Task: estimate the r²SCAN result for Mn substituting for Si at the coincidence interface of tetragonal WSi2(110) with Si-terminated 3C-SiC(111) (substituting on the most open Si site, one solute atom per 0.71 nm², matched at 4:9 surface cells, rotated by 0.2°, SiC strained by -1.7% and -2.5%) (remark: not checked against measurements; an idealized interface, with no sites tried inside the SiC).
Answer: energy of the segregated solute minus that of the solute on a substitutional site in bulk WSi2 -0.93 eV

Task: estimate the DD-PBE0 on HSE06 geometries result for lanthanum on the hafnium site complexed with nitrogen on the oxygen site in monoclinic HfO2 (charge -1, spin 1/2, on the O site with 4 Hf at a mean 2.20 Å, about C1 symmetry, nucleus: O with 2 Hf at 1.97 to 2.05 Å and 1 La at 2.23 Å, 4.45 Å from the atom with the most spin) (remark: this charge is never the stable one).
Answer: isotropic hyperfine interaction with the oxygen-17 nucleus -8.24 MHz, anisotropic part b of the ¹⁷O hyperfine interaction (A∥ = a_iso + 2b) -3.06 MHz, C_Q(¹⁷O) 1.51 MHz and Voronoi atomic spin population ρ 0.017 electrons

Task: estimate the RPBE on rescaled r2SCAN geometries result for interstitial C in Os in P63/mmc (under 1 bar each of CH4 and H2, if no compound forms) (remark: the same calculation in r2SCAN missed its lab check on heats of solution).
Answer: log10 of the carbon solubility (atoms per host atom) at 100 °C -48.9, log10 of the carbon solubility (atoms per host atom) at 400 °C -24.9 and log10 of the carbon solubility (atoms per host atom) at 800 °C -13.5

Q: What does rev-vdW-DF2 give for the surface reaction SiH2I2* → SiHI2* + H* on silicon-terminated Mo3Si(110) precovered with 3.0 CO/nm² (1.35 nm² cell)?
A: The silicon-hydrogen distance in the activated complex (bond being broken) is 2.18 angstrom, the imaginary frequency of the transition state (magnitude, rigid slab) is 560 1/cm, the net Bader charge on the adsorbate in the activated complex is -0.49 e and the zero-point vibrational energy correction to the forward reaction barrier is -0.06 eV.

Task: estimate the PBEsol on HSE06 geometries result for copper on the zinc site complexed with lithium on the zinc site in wurtzite ZnO (charge -1, spin 1/2, about Cs symmetry, nucleus: Cu with 4 O at 1.86 to 2.02 Å, part of the defect and with the most spin) (remark: transition-metal guests' couplings missed their lab check; the orbital term is left out, and may be large).
Answer: ⁶³Cu anisotropic hyperfine constant b (A∥ = a + 2b) 205 MHz

Q: What does HSE06 ΔSCF on r2SCAN+rVV10 geometries give for an O atom (in C4H10AlO4; bonded to O and C) of the adsorbed product of the step O-AlMe(OiPr)* + O3 → O-AlMe(OCMe2-OOOH)* (earlier: AlMe2(OiPr) monomer binds at O-H and loses Me as CH4) on hydroxyl-terminated α-Al2O3(0001) at a bridging OH coverage of 15.3 nm⁻² (coverage 0.73 per nm²) (remark: its lab check passed, but had no case like this; the product may have lower forms; less sure, as electrons probably drifted into a level that the hole pulls down)?
A: The BE(O 1s) relative to E_vac of the surface prior to adsorption (single-line experimental calibration) is 537.57 eV and the O 1s chemical shift referenced to the substrate's own O 1s line is 3.41 eV.

Q: What does PBE0-D3(BJ)//ωB97X-D3(BJ) give for the gas-phase dissociative electron attachment e⁻ + PtCpMe3 → PtCpMe2 + CH3⁻ (remark: not checked against measurements)?
A: The thermochemical onset at 0 K is 2.24 eV.

Q: What does r²SCAN give for a Ga atom (bonded to 4 O; 3.78 Å from the defect) at an O vacancy with one H 2.8 Å away (charge -1; as H on metal; the missing O was bonded to 2 Ga and 1 Zn; the metals nearest to the vacant site are Ga at 1.5 Å, Zn at 1.9 Å, Ga at 2.1 Å, Zn at 3.3 Å and Ga at 3.4 Å) in amorphous oxide of Ga and Zn in the atomic ratio 1:1 (remark: such values missed their lab check; a learned potential made the glass; metals trap two of the electrons)?
A: The quadrupole interaction constant C_Q of the ⁷¹Ga nucleus is 12.8 MHz and the EFG asymmetry parameter η is 0.34.

Task: estimate the HSE06 ΔSCF on r2SCAN geometries result for a Zn atom (with a share of the trapped electrons; neighbours O at 1.91, 2.03 and 2.17 Å; nearest metal Zn at 2.55 Å; 1.9 Å from the defect) at an O vacancy holding one H (charge -1; as H on metal; the missing O was bonded to 1 In and 3 Zn; nearest metals Zn at 1.9 Å, Zn at 2.1 Å, Zn at 2.1 Å, In at 2.2 Å and Zn at 3.1 Å) in amorphous In-Zn oxide (In:Zn = 1:3) (remark: not checked against measurements; a learned potential made the glass; it may ionize in a larger cell; metals trap two of the electrons, and in HSE06 such forms are almost never as stable as charge +1; without the cell's charged background, about 0.2 eV higher per unit of positive charge).
Answer: Zn 2p core-level binding energy shift relative to the Zn average in the defect-free film -0.08 eV

Q: What does harmonic transition-state theory on optB88-vdW//rev-vdW-DF2 give for HCOOH* dissociation to HCOO* and H* on Ir(211) with 1.6 preadsorbed methylcyclopentadienyl groups per nm² (1.82 nm² cell) (remark: the same calculation in rev-vdW-DF2 missed its lab check on clean surfaces' barriers)?
A: The decadic logarithm of the forward rate coefficient in s⁻¹ at 200 °C is 12.6, the decadic logarithm of the forward rate coefficient in s⁻¹ at 300 °C is 12.7, the decadic logarithm of the forward rate coefficient in s⁻¹ at 400 °C is 12.7 and the log10 of the reverse rate constant in s⁻¹ at 300 °C, per site at unit coverages is 1.8.

Task: estimate the r2SCAN+rVV10//rev-vdW-DF2 result for the reaction SiH3CH3* → CH3* + SiH3* on Si-terminated IrSi(011) (axes b < a < c) precovered with 5.1 F per nm² (1.57 nm² cell) (remark: the same calculation in rev-vdW-DF2 missed its lab check on clean surfaces' barriers; the barrier may be too high, as the path starts above the reactants' lowest state; the surface itself rearranges; the layer rearranges into a higher form than its reference, and a lower one may exist; the clean surface's value is doubtful).
Answer: change in apparent activation energy relative to the clean surface, both measured from the gas phase 1.43 eV

Task: estimate the rev-vdW-DF2 result for SiH3SiHSiH3 on Ru/Si-terminated CsCl-type RuSi(110) precovered with 7.2 Cl atoms per square nanometre (0.97 nm² cell) (remark: this method missed its lab check on clean surfaces; the surface itself rearranges; the layer rearranges into a higher form than its reference, and a lower one may exist; an adsorbate has partly split; an adsorbed state may be short-lived).
Answer: reaction energy of formation from gaseous SiH4 and gaseous H2 -1.77 eV

Task: estimate the HSE06 on r2SCAN geometries result for an O atom (bonded to 2 In and 2 Zn; 3.19 Å from the defect) at interstitial H (charge -1; as a hydroxyl; nearest metals Zn at 2.5 Å, In at 2.8 Å, Zn at 2.9 Å, Zn at 3.1 Å and In at 3.1 Å) in amorphous oxide of In and Zn in the atomic ratio 1:2 (remark: such values missed their lab check; a learned potential made the glass; it may ionize in a larger cell; metals trap two of the electrons, and in HSE06 such forms are almost never as stable as charge +1).
Answer: ¹⁷O quadrupolar coupling constant C_Q 2.25 MHz

Q: What does r²SCAN give for Fe at the coincidence interface of Cu(111) with Ti-terminated TiN(111) (substituting on the most open Cu site, one solute atom per 0.66 nm², matched at 4:3 surface cells, rotated by 30°, TiN strained by -2.4% and -2.4%) (remark: not checked against measurements; an idealized interface, with no sites tried inside the TiN)?
A: The dopant or impurity segregation energy, bulk Cu substitutional site as zero (negative if trapped) is -0.35 eV.

Task: estimate the rev-vdW-DF2 result for the elementary step SiCl2F* → SiCl2* + F* at the Co/Si-terminated (110) surface of CoSi2 (remark: this method missed its lab check).
Answer: reaction barrier measured from the adsorbed reactant 0.47 eV

Q: What does B3LYP-D4/C-PCM give for the aqueous oxidation of the Ga-Sb bond of Ga(OH)2(H2O)-SbH2 (a cluster model of GaSb) by Br2 (3 further explicit waters, etchant at 1 mol/L, multistep oxidation) (remark: this method missed its lab check; a lower path may exist; a deeper minimum may come first, from which it would be higher; rough, as its top isn't a saddle; the metal has fewer neighbors than in many solids, so may react far more easily than its film; the metal may hold too few waters; ωB97M-V's barriers on metals are below measured ones)?
A: The free energy rise between the two structures that determine the ωB97M-V barrier (25 °C) is 14.4 kJ/mol.

Task: estimate the RPBE on r2SCAN geometries result for Y on Ti's site in amorphous Ti47N33O20 (mean over sites) (remark: not checked against measurements; a learned potential made the glass).
Answer: substitutional formation energy referenced to bulk Y and bulk Ti 0.69 eV

Q: What does r²SCAN give for an O atom (bonded to 1 In, 1 Ga and 2 Zn; 3.09 Å from the defect) at an O vacancy (charge 0; the missing O was bonded to 2 In and 2 Zn; nearest metals Zn at 1.6 Å, In at 1.9 Å, In at 2.4 Å, Zn at 2.6 Å and Ga at 3.3 Å) in non-crystalline In–Ga–Zn oxide with [In]:[Ga]:[Zn] = 1:1:2 (remark: not checked against measurements; a learned potential made the glass; with the core hole its sign may differ)?
A: The initial-state ΔBE(O 1s) vs. the O mean in the defect-free film is 0.45 eV and the initial-state O 1s core-level binding energy shift relative to the same atom in the defect-free structure is 0.15 eV.

Task: estimate the DD-r2SCAN + one-dimensional multiphonon theory with HSE06 coupling result for carbon on the silicon site complexed with titanium on the silicon site in beta-Si3N4 in P63/m (net spin 0 μB at charge -2 and 1 μB at charge -3, in a metastable form at charge -3) (remark: the spin is unsure; the repulsion is overstated; such values missed their lab check badly, and real capture can be far faster).
Answer: direct nonradiative multiphonon electron capture cross section at T = 300 K, initial charge state -2 1.1e-21 cm²

Task: estimate the HSE result for iridium on the silicon site in zinc-blende Si0.5Ge0.5 (an ordered alloy, net spin 0 μB at charge +1 and 1 μB at charge 0).
Answer: (0/1+) charge transition level above the VBM 0.52 eV and (0/1+) charge transition level below the CBM 0.57 eV

Q: What does r2SCAN on HSE06 geometries give for Cl on O's site next to interstitial F in monoclinic ZrO2 in P21/c (charge +1, spin 1/2, on the O site with 3 Zr at a mean 2.09 Å, about C1 symmetry, nucleus: Zr with 7 O at 2.06 to 2.26 Å, 2.26 Å from the atom with the most spin) (remark: this charge is never the stable one; the isotropic part is numerically unsure by about 3 MHz; the isotropic part lacks core polarization; in a test radical the isotropic part was over 25% off the all-electron value)?
A: The isotropic component of the ⁹¹Zr hyperfine tensor is 7.26 MHz.

Q: What does PBEsol ΔSCF on r2SCAN+rVV10 geometries give for a Zn atom (bonded to 4 O of the surface) of the adsorbed product of the step O-H* + O-ZnEt* → (O)2Zn* + C2H6 (earlier: ZnEt2 binds at O-H and loses Et as C2H6) on hydroxylated β-Ga2O3(010) (5.8 terminal OH/nm², 5.8 bridging OH/nm²) (coverage 0.73 per nm²) (remark: not checked against measurements; the product may have lower forms)?
A: The core-level Zn 2p3/2 binding-energy shift relative to Zn bonded to 2 C in gaseous ZnEt2 is -1.47 eV.

Q: What does r2SCAN-D4/SMD//B3LYP-D4 give for the aqueous cleavage of the In-O bond of InF2(H2O)-OIn(OH)2(H2O) (a cluster model of In2O3) by H3PO4 (3 further explicit waters, etchant at 1 mol/L, a path on which the metal first binds the new group) (remark: this method missed its lab check; includes the metal's uptake of water; the metal may hold too few waters; forms with a further bridge, which can be much lower, were left out)?
A: The complexation free energy at 25 °C (reactant complex minus separated reactants) is -120.0 kJ/mol, the G_rel of the 1st TS (forming In–O bond, 25 °C, zero at separated reactants) is -105.4 kJ/mol, the Gibbs free energy of the intermediate (bond intact, new non-water ligand on the metal) relative to the separated reactants at 25 °C is -136.4 kJ/mol, the free-energy change from the separated reactants to the second transition state (In–O bond scission accompanied by hydrogen transfer) at 25 °C is -112.1 kJ/mol and the G_rel of the product complex (25 °C, reference: infinitely separated reactants) is -113.2 kJ/mol.

Q: What does r²SCAN give for Si on C's site next to interstitial H in C in Fd-3m (net spin 1 μB at charge 0 and 0 μB at charge -1, in a metastable form at charge -1) (remark: the pair isn't bound at some charges; this method missed its lab check)?
A: The (1-/0) charge transition level above the VBM is 3.25 eV and the (1-/0) charge transition level below the CBM is 1.11 eV.